| Crystal | Space group | Functional | Plasma frequency [eV] | Rms Fermi velocity [×10⁵ m/s] | Resistivity times mean free path [×10⁻¹⁶ Ω m²] | Lowest plasma frequency [eV] | Highest plasma frequency [eV] | Resistivity times mean free path along best axis [×10⁻¹⁶ Ω m²] |
|---|---|---|---|---|---|---|---|---|
| In4GaBi | Immm | r2SCAN | 5.46 | 8.88 | 15.7 | 4.98 | 6.17 | 13.0 |